Simulation summary

DFT-PBE predicts that ordered NaCl₀.₅Br₀.₅ (space group #123) has an elastic constant C11 of 70.04 GPa, an elastic constant C12 of 0.60 GPa, an elastic constant C13 of 1.10 GPa, an elastic constant C33 of 68.27 GPa and an elastic constant C44 of -4.11 GPa.
PET-MAD-S 1.6 (machine-learned potential) gives Na₂CdGe (space group #216) (lattice parameters set to Na₂CdPb values) an elastic constant C11 of 30.71 GPa, an elastic constant C12 of 15.95 GPa and an elastic constant C44 of -3.92 GPa.
SevenNet-l3i5 (machine-learned potential) gives In2AuSn (space group P3m1) an elastic constant C11 of 34.92 GPa, an elastic constant C12 of 35.80 GPa, an elastic constant C13 of 39.59 GPa, an elastic constant C33 of 57.29 GPa and an elastic constant C44 of -1.29 GPa.
rev-vdW-DF2 gives ZnSnO2 (space group P4mm) an elastic constant C11 of 92.08 GPa, an elastic constant C12 of 84.68 GPa, an elastic constant C13 of 7.75 GPa, an elastic constant C33 of 17.11 GPa and an elastic constant C44 of -4.74 GPa.
MACE-MPA-0 (machine-learned potential) gives BaZr₃ (space group #225) an elastic constant C11 of 43.66 GPa, an elastic constant C12 of 53.68 GPa and an elastic constant C44 of 2.66 GPa.
PET-OMAD-S (machine-learned potential) predicts that CuAl₂CGe (space group #156) has an elastic constant C11 of 116.6 GPa, an elastic constant C12 of 134.2 GPa, an elastic constant C13 of 73.52 GPa, an elastic constant C33 of 129.4 GPa and an elastic constant C44 of 26.09 GPa.
PET-OMat-S (machine-learned potential) gives AgIn₂N (space group #123) an elastic constant C11 of 57.69 GPa, an elastic constant C12 of 33.08 GPa, an elastic constant C13 of 28.43 GPa, an elastic constant C33 of 117.2 GPa and an elastic constant C44 of 4.75 GPa.
PET-OMat-S (machine-learned potential) predicts that MnCoPt₄Al₂ (space group #166) has an elastic constant C11 of 233.4 GPa, an elastic constant C12 of 171.4 GPa, an elastic constant C13 of 125.1 GPa, an elastic constant C33 of 264.7 GPa and an elastic constant C44 of -15.94 GPa.